DFT results

Task: estimate the r²SCAN result for intermetallic Fe$_{9}$Co$_{7}$ in Pm-3m, no. 221.
Answer: unscreened plasma energy of free electrons 6.54 eV, lowest plasmon 8.88 eV, plasmonic quality −ε1/ε2 at 633 nm 0.04, sunlight absorbed by an opaque piece 38 %, daylight through a 10 nm film 24 % and mean interband ε2 from 800 to 2500 nm 20

Task: estimate the r²SCAN result for Ta3VMn4 in P4/mmm.
Answer: absorption of a small sphere in water (400 to 700 nm) 8.9 μm²/μm³ and absorption of a small sphere in water (700 to 1350 nm) 3.7 μm²/μm³

Task: estimate the r²SCAN result for intermetallic LaYScMg in F-43m, no. 216.
Answer: absorption of a small sphere in water (400 to 700 nm) 17 μm²/μm³ and absorption of a small sphere in water (700 to 1350 nm) 5.2 μm²/μm³

Q: What does r²SCAN give for Ta$_{3}$Ge (tantalum germanide) in I-4, no. 82?
A: The formation energy is -0.31 eV/atom.

Q: What does r²SCAN give for Cu$_{2}$MnSnSeS$_{3}$ in Cm, no. 8?
A: The quadrupole coupling size (Mn) is 11.6 MHz, the highest NQR line (Mn) is 3.18 MHz, the field gradient Vzz (Sn) is -1.76 ×10²¹ V/m², the field gradient's asymmetry (Sn) is 0.28, the field gradient Vzz (Se) is 28.2 ×10²¹ V/m² and the field gradient's asymmetry (Se) is 0.03.

Q: What does r²SCAN give for Ti2VAl in Fm-3m?
A: The formation energy is -0.27 eV/atom.

Task: estimate the r²SCAN result for Np$_{2}$Ti$_{2}$O$_{5}$S$_{2}$ in I4/mmm, no. 139.
Answer: quadrupole coupling size (S) 1.56 MHz and highest NQR line (S) 0.779 MHz

Q: What does r2SCAN+rVV10 give for pyrophyllite dehydroxylate (Al$_{2}$Si$_{4}$O$_{11}$)?
A: The mean Bader charge (Al) is 2.59 e, the mean Bader charge (Si) is 3.35 e and the mean Bader charge (O) is -1.69 e.

Task: estimate the r²SCAN result for intermetallic Pt$_{9}$CuAl$_{2}$ in P4/mmm, no. 123.
Answer: resistivity times mean free path along worst axis 11.1 ×10⁻¹⁶ Ω m²

Q: What does r2SCAN+rVV10 give for CsNaZnS2 in C2/c?
A: The nearest neighbours (Zn–S) is 2.35 Å, the nearest neighbours (Na–S) is 2.71 Å and the nearest neighbours (Cs–Na) is 3.50 Å.

Task: estimate the r2SCAN shifted to the HSE06 gap result for Ca$_{5}$Cu$_{2}$N$_{4}$ (calcium copper nitride) in P4/ncc, no. 130.
Answer: calculated onset above band gap 0.06 eV, onset of direct absorption at 10 per μm 2.49 eV, direct absorption at 589 nm 4.4 per μm and efficiency of an ideal solar cell 0.5 μm thick by direct absorption 31.3 %

Q: What does HSE06 give for CuC$_{10}$N$_{2}$H$_{8}$Cl$_{4}$ in P-1, no. 2?
A: The calculated band gap is 3.47 eV.

Task: estimate the r2SCAN+rVV10 result for SrCu$_{2}$F$_{8}$ (strontium copper fluoride) in C2/m, no. 12.
Answer: mean Bader basin volume (Sr) 17.6 Å³, mean Bader basin volume (Cu) 8.1 Å³ and mean Bader basin volume (F) 14.6 Å³

Task: estimate the r2SCAN shifted to the HSE06 gap+SOC result for RaPo in Fm-3m.
Answer: direct absorption at 589 nm 9.9 per μm and efficiency of an ideal solar cell 0.5 μm thick by direct absorption 29.8 %

Q: What does r2SCAN+rVV10 give for Ba$_{2}$MnPuSe$_{5}$ (barium manganese plutonium selenide) in Cmc2$_{1}$, no. 36?
A: The volume is 29.2 Å³/atom.

Q: What does r²SCAN give for quadruple perovskite Ru$_4$Cu$_3$NdO$_{12}$ (remark: 4f levels left out)?
A: The net moment without 4f moments is 4 μB per formula unit, the magnetisation without 4f moments is 0.23 T and the spin polarisation at Fermi level percent without 4f moments is -100.

Q: What does r²SCAN give for intermetallic Pt$_{9}$In$_{2}$Sn in P4/mmm, no. 123 (remark: metallic, and in good metals electrons carry most of the heat)?
A: The bulk over shear modulus is 3.10, the longitudinal sound speed is 4.19 km/s, the transverse sound speed is 1.99 km/s, the mean sound speed is 2.24 km/s, the Debye temperature is 263 K and the minimum lattice thermal conductivity is 0.71 W/(m K).

Task: estimate the r2SCAN+rVV10 result for BaAg$_{2}$AsTe$_{4}$ in I222, no. 23.
Answer: calculated band gap 0.00 eV

Task: estimate the r2SCAN shifted to the HSE06 gap result for Cu$_{3}$Ga$_{3}$SiSe$_{8}$ in P-4, no. 81.
Answer: calculated onset above band gap 0.04 eV, onset of direct absorption at 10 per μm 2.79 eV, direct absorption at 589 nm 2.3 per μm and efficiency of an ideal solar cell 0.5 μm thick by direct absorption 21.5 %

Q: What does r²SCAN give for intermetallic Sr$_{6}$Zn$_{5}$Ga in Cmmm, no. 65?
A: The calculated band gap is 0.00 eV.

Q: What does r²SCAN give for intermetallic NiPtZn$_{2}$ in P4/mmm, no. 123?
A: The states at the Fermi level is 0.29 per eV per atom.

Task: estimate the r2SCAN+U shifted to the HSE06 gap result for NaMgNiAtO$_{6}$ in P312, no. 149.
Answer: refractive index at 589 nm (across c) 2.07 and refractive index at 589 nm (along c) 1.80

Task: estimate the r²SCAN result for intermetallic HfZrZn$_{17}$ in R3m, no. 160.
Answer: plasma frequency 3.90 eV, rms Fermi velocity 6.38 ×10⁵ m/s, resistivity times mean free path 22.2 ×10⁻¹⁶ Ω m², lowest plasma frequency 3.67 eV, highest plasma frequency 4.33 eV and resistivity times mean free path along best axis 19.3 ×10⁻¹⁶ Ω m²

Task: estimate the r2SCAN+U+rVV10 result for orthorhombic Cs₃WBr₈ in Cmc2₁.
Answer: calculated least direct gap 0.81 eV and calculated band gap with spin-orbit coupling 0.76 eV

Q: What does r²SCAN give for LaMnNi$_{4}$H$_{7}$ (lanthanum manganese nickel hydride) in F-43m, no. 216?
A: The formation energy is -0.25 eV/atom.

Task: estimate the r²SCAN result for RbNa$_{3}$Cu$_{2}$P$_{2}$ (rubidium sodium copper phosphide) in Pm, no. 6.
Answer: formation energy -0.40 eV/atom

Q: What does r2SCAN+rVV10 give for Gd2SbI2 in P-3m1?
A: The states at the Fermi level per eV per atom of its element (Gd 5d) is 0.65, the states at the Fermi level per eV per atom of its element (Gd 4f) is 0.11, the states at the Fermi level per eV per atom of its element (Sb 5s) is 0.001, the states at the Fermi level per eV per atom of its element (Sb 5p) is 0.056 and the states at the Fermi level per eV per atom of its element (I 5p) is 0.047.

Task: estimate the r2SCAN+SOC result for C$_{2}$H$_{6}$ClNO$_{4}$S$_{2}$ in P2$_{1}$/c, no. 14.
Answer: valence spin splitting 0.00 meV, valence spin splitting coefficient α 0.00 eV Å, conduction spin splitting 0.00 meV and conduction spin splitting coefficient α 0.00 eV Å

Q: What does r²SCAN give for intermetallic Ti$_{5}$Zn$_{4}$Ga in P4/mmm, no. 123?
A: The formation energy is -0.31 eV/atom.

Q: What does r²SCAN give for intermetallic YCuAu in P-6m2, no. 187?
A: The states at the Fermi level is 0.52 per eV per atom.

Q: What does r²SCAN give for intermetallic CaAg$_{3}$Au in I4mm, no. 107?
A: The mean Bader basin volume (Ca) is 14.6 Å³, the mean Bader basin volume (Ag) is 21.8 Å³ and the mean Bader basin volume (Au) is 27.3 Å³.

Task: estimate the r2SCAN+rVV10 result for La$_{8}$PtAs$_{3}$Te$_{4}$ in R-3m, no. 166.
Answer: states at the Fermi level per eV per atom of its element (La 5d) 0.60, states at the Fermi level per eV per atom of its element (La 4f) 0.064, states at the Fermi level per eV per atom of its element (Pt 5d) 0.075, states at the Fermi level per eV per atom of its element (As 4s) 0.002, states at the Fermi level per eV per atom of its element (As 4p) 0.058 and states at the Fermi level per eV per atom of its element (Te 5s) 0.003